Computed values

PBE0-D3(BJ)/SMD//B3LYP-D4 with no outer waters predicts that the aqueous conversion of [Y(C6H4O7)(H2O)5]⁻ (dodecahedral, singlet, ligand bound by 1 alcohol O and 2 carboxyl O) to [Y(C6H5O7)(OH)(H2O)4]⁻ (dodecahedral, singlet, ligand bound by 1 alcohol OH and 2 carboxyl O, protonated at coordinated alcohol O) (balanced by liquid water; ligand, in any protonation state: citrate) (remark: not checked against measurements) has a ΔG°(25 °C) of -3.2 kJ/mol.